monoclinic Ba6Sn2NBr (P2_1/c) was studied in HSE06, where its calculated minimum vertical gap between the valence and conduction bands equals 0.97 eV. Within r2SCAN, rhombohedral AuOCl (R-3) is found to have an E_form of -0.3 eV per atom.